Simulation summary

A surface Mo atom (bonded to 10 Mo, and to Cl and Ti of the adsorbate; 0.1 Å below the adsorbate-free surface's top heavy atom; one of 2 alike) beside intact adsorbed TiCl4 on bare Mo(110) (coverage 0.89 per nm²) was studied in r2SCAN on r2SCAN+rVV10 geometries (remark: partly dissociated, with a bond stretched by over 18%; at best metastable, as a reacted form is lower), where its Bader charge of Mo (ground state) equals 0.02 e and its Bader charge of Mo (with the core hole, counting its charge) equals -0.42 e.